{"formula": "amorphous In-Ga-O with In:Ga = 2:1", "case": "O atom (bonded to 2 In and 1 Ga at 1.83 to 2.19 Å), defect-free quenched configuration #3", "xc": "r2SCAN", "remark": "such values missed their lab check; a learned potential made the glass", "quadrupole coupling C_Q of ¹⁷O [MHz]": 5.31, "field-gradient asymmetry η": 0.38}
{"formula": "a-In–Ga–Zn–O with cation ratio In:Ga:Zn = 1:2:1", "case": "O atom (bonded to 1 In and 3 Ga; to 1 In and 2 Ga without the defect; 2.55 Å from the defect) at an O vacancy holding two H (charge +2; as one H on metal and a hydroxyl; the missing O was bonded to 1 In, 1 Ga and 1 Zn; nearest metals Zn at 1.9 Å, Ga at 2.1 Å, In at 2.9 Å, Ga at 3.3 Å and Ga at 3.3 Å)", "xc": "r2SCAN", "remark": "such values missed their lab check; a learned potential made the glass", "quadrupole coupling C_Q of ¹⁷O [MHz]": 3.56, "field-gradient asymmetry η": 0.34}
{"formula": "a-In–Ga–Zn–O with cation ratio In:Ga:Zn = 2:3:1", "case": "O atom (bonded to 3 In and 1 Ga; 2.85 Å from the defect) at an O vacancy holding one H (charge -1; as H on metal; the missing O was bonded to 2 In and 2 Ga; nearest metals In at 1.6 Å, In at 2.1 Å, Ga at 2.2 Å, Ga at 2.3 Å and Zn at 3.4 Å)", "xc": "LAK on r2SCAN geometries", "remark": "such values missed their lab check; a learned potential made the glass; metals trap two of the electrons, and in HSE06 such forms are almost never as stable as charge +1", "quadrupole coupling C_Q of ¹⁷O [MHz]": 1.40}
{"formula": "amorphous Ga2O3", "case": "O atom (bonded to 3 Ga; 2.91 Å from the defect) at an O vacancy holding one H (charge -1; as H on metal; the missing O was bonded to 3 Ga; nearest metals Ga at 1.4 Å, Ga at 1.5 Å, Ga at 2.6 Å, Ga at 2.8 Å and Ga at 3.4 Å)", "xc": "r2SCAN", "remark": "such values missed their lab check; a learned potential made the glass; the structure isn't a minimum in HSE06; metals trap two of the electrons", "quadrupole coupling C_Q of ¹⁷O [MHz]": 5.78, "field-gradient asymmetry η": 0.38}
{"formula": "amorphous In-Zn-O with In:Zn = 5:1", "case": "O atom (neighbours In at 2.09 Å (which has 5 O), In at 2.12 Å (5 O), In at 2.24 Å (6 O), In at 2.50 Å (5 O); 2.54 Å from the defect) at interstitial H (charge -1; as H on metal; nearest metals In at 1.8 Å, In at 2.2 Å, In at 2.8 Å, In at 3.0 Å and In at 3.3 Å)", "xc": "LAK on r2SCAN geometries", "remark": "such values missed their lab check; a learned potential made the glass; the structure isn't a minimum in HSE06; usually not the lowest form at this charge; the sign means little, as η is near 1", "quadrupole coupling C_Q of ¹⁷O [MHz]": 3.19, "field-gradient asymmetry η": 0.99}
{"formula": "amorphous In-Zn-O with In:Zn = 1:3", "case": "O atom (bonded to 1 In and 2 Zn; 1.62 Å from the defect) at interstitial H (charge -1; as a hydroxyl; nearest metals Zn at 2.3 Å, Zn at 2.4 Å, Zn at 2.4 Å, In at 2.7 Å and Zn at 2.8 Å)", "xc": "HSE06 on r2SCAN geometries", "remark": "such values missed their lab check; a learned potential made the glass; it may ionize in a larger cell; metals trap two of the electrons, and in HSE06 such forms are almost never as stable as charge +1; includes a lasting rearrangement of the glass", "quadrupole coupling C_Q of ¹⁷O [MHz]": 3.10}
{"formula": "a-In–Ga–Zn–O with cation ratio In:Ga:Zn = 3:2:1", "case": "O atom (bonded to 1 In and 2 Ga; to 2 In and 2 Ga without the defect; 3.05 Å from the defect) at interstitial H (charge +1; as a hydroxyl; nearest metals Ga at 2.4 Å, Zn at 2.5 Å, Ga at 2.8 Å, Zn at 2.9 Å and Ga at 3.1 Å)", "xc": "HSE06 on r2SCAN geometries", "remark": "such values missed their lab check; a learned potential made the glass", "quadrupole coupling C_Q of ¹⁷O [MHz]": 5.87}
{"formula": "amorphous In-Ga-Zn oxide (In:Ga:Zn = 5:1:6)", "case": "O atom (bonded to 3 In and 1 Zn; 3.98 Å from the defect) at an O vacancy holding two H (charge 0; as two H on metals; the missing O was bonded to 4 Zn; nearest metals Zn at 1.9 Å, Zn at 1.9 Å, Zn at 1.9 Å, Zn at 2.2 Å and Ga at 3.5 Å)", "xc": "r2SCAN", "remark": "such values missed their lab check; a learned potential made the glass", "quadrupole coupling C_Q of ¹⁷O [MHz]": 2.23, "field-gradient asymmetry η": 0.56}